formula; space group; case; method; remark; result
CsCN; Pmmn; -; DFT-HSE06; -; lowest zone-centre optic mode frequency (negative when imaginary) 30.18 1/cm
Nb2CrRh; P4/mmm; -; PET-OMat-S (machine-learned potential); -; "polycrystalline shear modulus in the Voigt-Reuss-Hill approximation 51.62 GPa; Hill-averaged Young's modulus 142.9 GPa; elastic stiffness c11 279.9 GPa; elastic stiffness c12 163.3 GPa; elastic stiffness c13 174.2 GPa; elastic stiffness c33 271.1 GPa"
CsYMnCl6; P-31c; -; DFT-r2SCAN; -; calculated energy band gap 3.78 eV
Co4AgRu5; P4/mmm; +1% uniaxial strain along [100]; SevenNet-0 (machine-learned potential); -; cell volume per atom 13.0 Å3/atom
zinc gallium selenide; Fd3̄m; uniaxially strained by -1.5% along [110]; DFT-PBEsol; -; cell volume per atom 21.5 Å3/atom
Ti₄TaC₅; I4/m; -; DFT-r2SCAN; -; "elastic stiffness c33 572.5 GPa; elastic stiffness c44 205.7 GPa; VRH Poisson's ratio 0.199; polycrystalline longitudinal sound velocity 8.981 km/s; transverse sound velocity vt of the polycrystalline aggregate 5.507 km/s; Debye temperature from elastic constants 830.6 K"
TaNb; Pmm2; -; DFT-r2SCAN; -; cell volume per atom 18.0 Å3/atom
cubic BaVO₃; -; uniaxially strained by -3% along [111]; DFT-PBEsol; doubtful; maximum atom-resolved spin moment 0.246 μB
Mg3CrO6; R3; -; DFT-r2SCAN; -; E_form -2.38 eV/atom
Au₃Ag₆In₂; C2/m; -; MS1; -; density of states N(E) averaged over approximately EF ± 0.4 eV 0.275 states/eV per atom
YbRuS3; Pnma; -; DFT-r2SCAN; -; "ρ 6.831 g/cm3; mean nearest-neighbor separation 2.452 Å; lattice parameter a 6.619 Å; cell parameter along the b axis 8.927 Å; c-axis length 6.094 Å; average first-shell bond length around the S site 2.475 Å"
SbAsTe₃; C2/m; -; HSE06+D3(BJ); doubtful: it includes the strain energy of another functional's geometry; E_form -0.02 eV/atom
HfIrSi; Pnma; -; MACE-MPA-0 (machine-learned potential); without LO-TO splitting; top zone-centre optical mode 359 1/cm
TiPdSi2; Pmmm; -; DFT-PBEsol; without LO-TO splitting; top zone-centre optical mode 356 1/cm
Cs3Rb2AuSbP; R3m; -; MS0; -; E_form -0.45 eV/atom
MgCd3Ta2Pd18; I4mm; -; SOGGA11; -; density of states N(E) averaged over approximately EF ± 0.4 eV 0.712 states/eV per atom